DFT results

Formula  Case  Functional  Remark  Result
amorphous Al2O3 film on amorphous In3GaZn2O8  Al atom (bonded to 4 O at 1.78 to 1.89 Å; 1.9 Å from the defect's centre; 2.9 Å into the amorphous Al2O3 from the interface) at an O vacancy (charge 0; 3.3 Å into the amorphous Al2O3 from the interface) in a stack  PBEsol ΔSCF on HSE06 geometries  atoms' shifts narrowly missed their lab check; one small model of the interface; the frozen core made Al's shifts 12% off in test molecules  core-level Al 2p binding-energy shift (relative to the mean line inside the amorphous Al2O3 without the defect) -0.47 eV; initial-state part of the Al 2p shift (relative to the mean line inside the amorphous Al2O3 without the defect) 0.14 eV; final-state (screening) part of the Al 2p shift (relative to the mean line inside the amorphous Al2O3 without the defect) -0.61 eV
amorphous Al2O3 film on amorphous InGaZnO4  Al atom (bonded to 4 O at 1.76 to 1.83 Å; 2.7 Å from the defect's centre; 1.7 Å into the amorphous Al2O3 from the interface) at an O vacancy with added N (charge +4; spin moment 1 μB; 0.4 Å into the amorphous Al2O3 from the interface) in a stack  HSE06 ΔSCF  atoms' shifts narrowly missed their lab check; one small model of the interface; the mean of any spin-split line; includes a wider rearrangement of the stack; an unsure alignment; atoms move off their sites; the passivant doesn't stay bonded at the defect; the frozen core made Al's shifts 12% off in test molecules  core-level Al 2p binding-energy shift (relative to the mean line inside the amorphous Al2O3 without the defect) 1.87 eV